Simulation summary

compound & space group & system & method & remark & ⁹¹Zr isotropic hyperfine coupling constant [MHz] \\
\hline
m-ZrO$_2$ & - & Al–Al defect pair (Al$_{Zr}$–Al$_{Zr}$), charge -1, spin 1/2, about C1 symmetry, nucleus: Zr with 7 O at 2.03 to 2.33 Å, 2.22 Å from the atom with the most spin & r2SCAN on HSE06 geometries & this charge is never the stable one; the isotropic part is numerically unsure by about 3 MHz; the isotropic part lacks core polarization; in a test radical the isotropic part was over 25% off the all-electron value & -0.43 \\
HfZrO$_4$ & Pc & La dopant on a Hf site (La$_{Hf}$), polar orthorhombic phase, Hf and Zr in alternate (001) planes, charge +2, spin 3/2, about C1 symmetry, nucleus: Zr with 7 O at 2.03 to 2.28 Å, 8.26 Å from the atom with the most spin & r2SCAN on HSE06 geometries & a lower, rearranged state exists; the defect's images may have set the spin's place; the isotropic part is numerically unsure by about 3 MHz; the isotropic part lacks core polarization; in a test radical the isotropic part was over 25% off the all-electron value & -4.00 \\